RPBE//r2SCAN+rVV10 gives the removal of one surface atom as SiF4(g) on initially pristine (10-10) surface of β-Si3N4 in which 6.0 nitrogen atoms per nm² have each been exchanged for 3 F (1.32 nm² supercell) (remark: not checked against measurements; a rebuilt layer, which a real surface needn't reach; an upper bound) a removal energy at the easiest site found, with any ligands taken from the surface of 2.23 eV. HSE06 on r2SCAN geometries predicts that an O atom (bonded to 2 In and 2 Zn; 3.81 Å from the defect) at interstitial H (charge +1; as a hydroxyl; nearest metals Zn at 2.3 Å, Zn at 2.3 Å, Zn at 2.7 Å, Zn at 2.7 Å and Ga at 2.8 Å) in In-Ga-Zn oxide (amorphous, 2:1:3 metal atomic ratio) (remark: such values missed their lab check; a learned potential made the glass) has a ¹⁷O C_Q of -1.46 MHz. r²SCAN gives Ni5Ge3 (C2/c) (r²SCAN geometry, cell setting with c < b < a) an average carrier speed at the Fermi level of 3.49 ×10⁵ m/s. r2SCAN with spin–orbit coupling + Boltzmann transport with a constant mean free path gives CoMo2B2 (Immm) (structure optimized with r2SCAN, axes chosen so that c > b > a) (remark: not checked against measurements) a [ρ(B) − ρ(0)]/ρ(0) (orbital, B ⊥ J, mean of three axes, Bλ = 100 T nm) of 1.3 %, a [ρ(B) − ρ(0)]/ρ(0) (orbital, B ⊥ J, mean of three axes, Bλ = 1000 T nm) of 36 %, a longitudinal orbital magnetoresistance Δρ/ρ at Bℓ = 100 T nm, averaged over three axes of 0.57 % and a longitudinal orbital magnetoresistance Δρ/ρ at Bℓ = 1000 T nm, averaged over three axes of 17 %. PBE0-D3(BJ) predicts that the gas-phase reaction HfEt4 → HfEt3 + Et (remark: not checked against measurements) has a bond dissociation energy at 298 K (as an enthalpy) of 302.3 kJ mol⁻¹ and a molar reaction entropy Δ_rS_m at 298 K and 1 bar of 179 J/(mol K). r²SCAN gives interstitial H at the IrAl(110)/Ta-terminated WC-type TaN(0001) interface (1 solute per 1.14 nm², 9:16 surface unit cell match, twist angle 5.9°, TaN strain -0.4% and -4.2%) (remark: not checked against measurements; an idealized interface, with no sites tried inside the TaN; the host has moments that may be an artifact; the conductor would break within itself first) a free-surface segregation energy from an interstitial site in bulk IrAl (negative if bound), solute on the IrAl fracture surface of -2.45 eV. ωB97M-V//PBE0-D3(BJ) predicts that the gas-phase reaction Sn(NEtMe)4 → Sn(NHMe)(NEtMe)3 + C2H4 (remark: not checked against measurements) has a reaction enthalpy ΔHr at T = 298 K of 83.0 kJ mol⁻¹, a reaction free energy at 298 K and 1 bar of 31 kJ mol⁻¹, a reaction free energy at 500 K and 1 bar of -5 kJ mol⁻¹ and a reaction free energy at 700 K and 1 bar of -40 kJ mol⁻¹. r2SCAN+rVV10 gives free-standing monolayer 1H-MoS2 with one S vacancy in the upper face, at 6% biaxial tension (2D periodic supercell with 80 atoms) a highest filled level relative to the vacuum (upper face) of -5.76 eV and a lowest empty level relative to the vacuum (upper face) of -5.29 eV. r²SCAN gives a Zn atom (bonded to 4 O; 3.16 Å from the defect) at an O vacancy (charge +2; the missing O was bonded to 2 In and 2 Zn; nearest metals In at 2.4 Å, Zn at 2.7 Å, In at 2.8 Å, Zn at 3.2 Å and In at 3.6 Å) in amorphous In-Ga-Zn oxide (In:Ga:Zn = 2:1:2) (remark: not checked against measurements; a learned potential made the glass; includes a lasting rearrangement of the glass; without the cell's charged background, about 0.2 eV higher per unit of positive charge; with the core hole its sign may differ) a Zn 1s BE shift (initial state only) vs. mean Zn BE of the defect-free film of -0.21 eV and a Zn 1s binding energy shift in the initial-state approximation, relative to the same atom without the defect of -0.07 eV. DD-PBE0 on HSE06 geometries predicts that a V_O-V_Si pair in HfSiO4 (hafnium silicate) (I4_1/amd) (charge -1, spin 1/2, about C1 symmetry, nucleus: Si with 4 O at 1.62 to 1.63 Å, 3.74 Å from the atom with the most spin) (remark: this charge is never the stable one; the isotropic part lacks core polarization) has an isotropic ²⁹Si hyperfine parameter A_iso of -25.3 MHz and a b(²⁹Si) (A∥ = a + 2b) of -2.77 MHz. LC-ωPBE-D3(BJ)/SMD//B3LYP-D4 gives neutral hydrolysis of the Si–C bond of the SiC or SiCO model cluster Si(OH)F2-CH2SiH3 in water (associative mechanism, in pure water, 3 extra water molecules treated explicitly) (remark: this method missed its lab check) a ΔGRC relative to isolated reactants (T = 25 °C) of 11.4 kJ mol⁻¹, a Gibbs energy of the addition intermediate at 25 °C measured from the isolated reactants of 35.7 kJ mol⁻¹, a Gibbs free energy change from the separate reactants to transition state 2 (Si–C bond rupture with 2 H transfers) at 25 °C of 159.3 kJ mol⁻¹ and a Gibbs free energy of the product complex relative to the separated reactants at 25 °C of -60.8 kJ mol⁻¹. r²SCAN predicts that Si on Zr's site in monoclinic ZrO2 (P21/c) (charge 0, atom: O with 3 Zr at 2.09 to 2.15 Å, 3.0 Å from the defect) has a ground-state Bader charge of O of -1.30 e and an O Bader charge variation ΔQ with respect to the perfect lattice of 0.06 e. r²SCAN predicts that a Zn atom (neighbours O at 1.85, 1.86 and 1.90 Å; nearest metal Ga at 3.10 Å; 2.3 Å from the defect) at an O vacancy (charge +2; the missing O was bonded to 2 Ga and 1 Zn; nearest metals Zn at 2.3 Å, Ga at 2.5 Å, Ga at 2.7 Å, In at 3.3 Å and Ga at 3.8 Å) in a-InGaZnO4 (low density, 5.24 g/cc) (remark: such values missed their lab check; a learned potential made the glass; includes a lasting rearrangement of the glass) has a ⁶⁷Zn NMR quadrupolar coupling parameter C_Q of 56.9 MHz and an asymmetry parameter of the nuclear quadrupole interaction of 0.17. HSE06-D3(BJ)//r2SCAN+rVV10 predicts that the reaction PH3(g) → PH2* + H* (dissociative adsorption) at the two atoms of one dimer (bare Si and bare Si) on clean Si(001)-(2×1) under −1.5% biaxial strain (2.29 nm² supercell) (remark: r2SCAN+rVV10 missed its lab check on barriers) has an Ea from the adsorbed state of 0.84 eV, a ΔE‡ measured from the infinitely separated reactants of -0.60 eV and an activation energy for the back reaction of 1.80 eV. scalar-relativistic ωB97M-V gives a neutral Na atom interacting with a neutral K atom in vacuum (pair energy minus the sum of the isolated-atom energies, lowest state found) (remark: not checked against measurements) a pair potential V(r) at r = 1.5 Å of 9.930 eV, a pair potential V(r) at r = 1.6 Å of 6.862 eV, a pair potential V(r) at r = 1.8 Å of 3.358 eV, a pair potential V(r) at r = 2 Å of 1.667 eV, a pair potential V(r) at r = 2.2 Å of 0.756 eV and a pair potential V(r) at r = 2.4 Å of 0.195 eV. transition-state theory on r2SCAN+rVV10 gives the reaction [C4H9O3P]H* + HfCp(NMe2)3 → [C4H9O3P]Hf(C5H5)(NMe2)2* + HNMe2 (HfCp(NMe2)3 = (cyclopentadienyl)tris(dimethylamido)hafnium) at a full inhibitor layer of butylphosphonic acid (bound by BuPO3H2 + OH* → PC4H10O3* + H2O; 3.3 per nm²), less one molecule per cell, on a-HfO2 slab with 6.7 surface OH per nm² (1.19 nm² surface unit cell, gas-phase pressure of 10 Pa) (remark: not checked against measurements; from a constrained structure, not a true saddle; one patch of a glass that a learned potential made; with estimated vibrations) a log10 of the first-order pre-exponential factor for reaction of the adsorbed species in s⁻¹ at 250 °C of 8.1 and a common logarithm of the forward reaction rate coefficient (per second, from the adsorbed state) at 250 °C of 4.2. rev-vdW-DF2 gives a stepped Ru(10-15) slab with one C-for-Ru substitution in its topmost atomic plane (optimized geometry has C off its nominal site) a C height above the topmost atoms of the clean surface of -0.75 Å, a distance of C from the ideal lattice position of 0.81 Å, a nearest C–Ru separation of 1.98 Å, a QTAIM charge of C of -0.66 e and a maximum host-atom displacement of 0.08 Å. PBEsol ΔSCF on r2SCAN+rVV10 geometries gives a surface Al atom (bonded to F and 3 O; 1.6 Å below the adsorbate-free surface's top heavy atom) beside intact adsorbed HBr on amorphous Al2O3 with 7.2 F per nm² (coverage 0.90 per nm²) (remark: its lab check passed, but had no case like this; one small patch, and a learned potential made the glass; the surface is metastable, as it has a lower form; its calibration, in a metal, may not carry over; a bond of the surface opens) an Al 2p3/2 binding energy (referenced to the vacuum level of the adsorbate-free surface, calibrated to one measured line) of 80.78 eV. RPBE//r2SCAN+rVV10 gives the reaction I(g) → I(surface) on I-covered Pt(111) at a coverage of 7.5 I atoms/nm², starting from the clean surface (0.80 nm² supercell) (remark: r2SCAN+rVV10 missed its lab check; a rebuilt layer, which a real surface needn't reach; r2SCAN+rVV10's magnetism here may be an artefact) a cumulative average reaction energy up to this coverage, starting from zero of -1.65 eV. rev-vdW-DF2 gives the band of the antisymmetric Si-O stretch of O bonded to two Si (one mode per cell) at the reacting site before the step O-H* + O-SiCl3* → (O)2SiCl2* + HCl (earlier: SiCl4 binds at O-H and loses Cl as HCl) on amorphous SiO2 with 4.1 OH per nm² (1.5 nm² cell) (remark: not checked against measurements; one small patch, and a learned potential made the glass) an IR band intensity per simulation cell (electric field along the surface normal) of 130 km/mol. HSE06 predicts that Cl_i in argutite (germanium dioxide) (in the lowest-energy configuration along its migration path) (remark: a rival form or path lies close; not checked against measurements) has a lowest eigenvalue of the elastic dipole tensor in charge state +1, with the Fermi level at the VBM (positive for lattice expansion) of 3.1 eV, a middle eigenvalue of the elastic dipole tensor, charge state +1, EF at the valence band maximum (positive for lattice expansion) of 30.6 eV and a largest elastic dipole eigenvalue at charge +1, Fermi energy at the valence-band maximum (positive if the lattice expands) of 67.0 eV. HSE06 (partly with r2SCAN force constants) + T-matrix and Boltzmann transport predicts that Cr on Si's site in 4H-SiC (P63mc) (4H polytype, hexagonal (h) Si site, neutral, 2 unpaired electrons, 1e20 defects/cm³) (remark: the same calculation in r2SCAN missed its lab check; leaves out scattering by the defect's spin or reorientation; from a small supercell, whose images affect the defect strongly) has a κ_lat perpendicular to c at 300 K of 276 W/(m·K) and a lattice contribution to the thermal conductivity in the c direction at 300 K of 242 W/(m·K). r²SCAN predicts that a V_O-H_i pair in bixbyite indium oxide (q = +1) (remark: such values missed their lab check; the H fills the vacancy) has an initial-state chemical shift of the oxygen 1s binding energy for one atom 3.6 Å from the centre of the defect, referenced to the perfect lattice of 0.33 eV and an initial-state chemical shift of the oxygen 1s binding energy for one atom 3.7 Å from the centre of the defect, referenced to the perfect lattice of 0.39 eV. r²SCAN predicts that an In atom (bonded to 6 O; 3.59 Å from the defect) at an O vacancy holding one H (charge -1; as H on metal; the missing O was bonded to 4 In; nearest metals Ga at 1.6 Å, In at 2.2 Å, In at 2.3 Å, In at 2.6 Å and In at 3.7 Å) in non-crystalline In-Ga oxide of metal composition In:Ga = 3:1 (remark: such values missed their lab check, which had only other elements; a learned potential made the glass; it may ionize in a larger cell; metals trap two of the electrons, and in HSE06 such forms are almost never as stable as charge +1) has a ¹¹⁵In C_Q of 271 MHz and an asymmetry parameter of the nuclear quadrupole interaction of 0.48.